NiPt₆Zn₅ (Immm, #71) | r2SCAN | states at Fermi level with spin-orbit coupling: 0.35 per eV per atom | cohesive energy with spin-orbit coupling: 4.08 eV/atom